Computed values

[WC] rhombohedral KGeP in R3m (remark: doubtful: it includes the strain energy of another functional's geometry): heat of formation = -0.31 eV atom⁻¹
[r2SCAN] YTeF in C2/m (remark: doubtful): static dielectric constant = 24.1
[MACE-MPA-0 (machine-learned potential)] orthorhombic Sr2Au2ZnSi5 in Amm2, -0.5% uniaxial strain along [100]: cell volume per atom = 20.0 Å^3/atom
[RPA@PBEsol] orthorhombic FeB2 (iron diboride) in Pmmn (remark: doubtful: it includes the strain energy of another functional's geometry): heat of formation = -0.18 eV atom⁻¹
[PBEsol] hexagonal Y4C2SbP in P-6m2: K_0 = 94 GPa
[r2SCAN] monoclinic ordered Ge0.625Si0.375 in Pm, +3.6% biaxial strain in the (001) plane (remark: without LO-TO splitting): top zone-centre optical mode = 394 cm⁻¹
[HISS] trigonal ordered Ga0.5Al1.5NP in P3m1: cell volume per atom = 15.1 Å^3/atom
[B3LYP] monoclinic AlGaSSe2 in Cc (remark: doubtful: it includes the strain energy of another functional's geometry): mixing enthalpy with respect to I41md Ga2SSe2 and I41md Al2SSe2 = 2.187 meV/atom